DFT results

Q: What does DFT (PBEsol) give for the (110) surface of stishovite (SiO2) in P42/mnm (11.8 Å film)?
A: The valence band maximum below the vacuum level is 8.0 eV.
In the lab, SiO2 (amorphous) shows an ionisation energy of 9.4 eV.

Task: estimate the DFT (PBEsol) result for the corundum-type In2O3 (0001) surface (4.8 Å thick layer).
Answer: valence band maximum below the vacuum level 5.7 eV
In the lab, In2O3 (Ia-3) shows an ionisation energy of 8.15 eV.

Q: What does r2SCAN+D4 give for a nanosheet of ordered Sb2Se1.5Te1.5 in Pm, monoclinic (2L) (remark: doubtful)?
A: The valence band maximum below the vacuum level is 4.6 eV.

Q: What does DFT-LDA give for the WZ AlAs (10-10) surface (3.5 Å thick layer)?
A: The valence band maximum below the vacuum level is 5.8 eV.
In experiments on AlAs (F-43m), the ionisation energy is 6 eV.

Q: What does PBE+D3(BJ) give for a slab cut parallel to the (110) plane of Na2Te (thickness ≈ 8 Å)?
A: The valence band maximum below the vacuum level is 4.6 eV.

Task: estimate the DFT (PBEsol) result for the MgCd2O3 (10-10) surface in P-3m1, trigonal (5.6 Å thick layer).
Answer: valence band maximum below the vacuum level 5.7 eV

Q: What does DFT (r2SCAN) give for the B2 CsCl (110) surface (5.6 Å thick layer)?
A: The valence band maximum below the vacuum level is 5.7 eV.
In experiments on CsCl (Pm-3m), the ionisation energy is 7.71 eV (photoelectric threshold).

Task: estimate the DFT (PBE) result for the ordered Cd0.5Hg0.5S (100) surface in Pmn21, orthorhombic (4.2 Å thick layer).
Answer: valence band maximum below the vacuum level 5.9 eV

Q: What does DFT (PBE) give for the (010) surface of α-SnS in Pnma (6.0 Å film)?
A: The valence band maximum below the vacuum level is 5.1 eV.
In experiments on SnS (Pnma), the ionisation energy is 4.71 eV (single crystal, 300 K, XPS).

Task: estimate the DFT (PBEsol) result for the chalcopyrite CuAlSe2 (110) surface (3.9 Å thick layer).
Answer: valence band maximum below the vacuum level 5.9 eV

Task: estimate the DFT (PBE) result for the thortveitite-type In2Ge2O7 (110) surface (16.0 Å thick layer).
Answer: valence band maximum below the vacuum level 7.4 eV

Q: What does hybrid DFT (HSE06) give for the Cs2TiCl3Br3 (11-20) surface in R3m, rhombohedral (11.1 Å thick layer)?
A: The valence band maximum below the vacuum level is 7.3 eV.